Simulation summary

Task: estimate the PBEsol on HSE06 geometries result for the vacancy–Ca complex (v_N–Ca_Ga) in GaN (Q = +1, S = 1/2, point group ~Cs).
Answer: net unpaired spin on all calcium atoms combined 0.12 electrons, net unpaired spin on all gallium atoms combined 0.52 electrons and net unpaired spin on all nitrogen atoms combined 0.36 electrons